* reaction Ru(EtCp)2* → Ru(EtCp)* + (EtCp)* on Ru(10-15) precovered with 1.2 (EtCp) per nm², 1.69 nm² cell: harmonic transition-state theory on RPBE//rev-vdW-DF2 (remark: may be too fast, as any rise to the separated fragments isn't counted) log10 of the reaction probability per collision from the gas (300 °C, if the layer doesn't block it) -11.5
* dissociation of adsorbed BH3 into adsorbed BH2 and H on (CH3)3CN-precovered Mo(110) (1.7 (CH3)3CN per nm²), 1.75 nm² cell: harmonic transition-state theory on RPBE//rev-vdW-DF2 (remark: any barrier to entering the layer is left out) log10 of the reaction probability per collision from the gas (300 °C, if the layer doesn't block it) 0.0
* reaction Rh(acac)3* → Rh(CH3C(O)CHC(CH2)O)(acac)2* + H* on Rh(111) precovered with 23.5 B per nm², 1.57 nm² cell, acac: acetylacetonate: harmonic transition-state theory on r2SCAN+rVV10//rev-vdW-DF2 (remark: the same calculation in rev-vdW-DF2 missed its lab check on clean surfaces' barriers; the layer has a lower arrangement that the search missed; the surface itself rearranges; the search may have missed a lower arrangement of the layer; the slab's lower magnetic state isn't used) log10 of the reaction probability per collision from the gas (300 °C) -0.9